Computed values

Within HISS, a 2D form of CeH2P2O6 in P-3m1 (1 layer) is found to have a calculated bandgap energy of 4.1 eV.

orthorhombic Pd<sub>8</sub>CuGe<sub>2</sub>(001) surface in Immm, No. 71 (11.5 Å slab) was studied in DFT (r2SCAN), where its average distance from each atom to its closest neighbor equals 2.545 angstrom, its slab thickness d between the centres of the outermost atoms equals 9.844 angstrom and its smallest interatomic separation equals 2.471 angstrom.

Within DFT (r2SCAN), monoclinic Zr<sub>2</sub>Ta<sub>2</sub>WC<sub>5</sub>(100) surface in C2/m, No. 12 (18.4 Å slab) is found to have a DOS within ~0.2 eV of E<sub>F</sub> of 0.271 states/eV per atom.

Within DFT (r2SCAN), Ga3PAsSb in Cmc21 is found to have an electron effective mass m* of 0.10 m_0.